Simulation summary

Compound, Space group, Case, Method, Remark, Lowest zone-centre optic mode frequency (negative when imaginary) [cm⁻¹]
chromium monosulfide, P6_3/mmc, -, BLYP, not the ground state; doubtful, 126.0
MgBiSbF12, P1, "+3% biaxial strain in the (001) plane, other dimensions held", r2SCAN+D3(BJ), -, 67.54
InAl3AsSb3, Cm, +3% biaxial strain in the (001) plane, r2SCAN, -, 46.39
Y3CoAl3Sn2, P-62m, -, HSE06, -, 111.4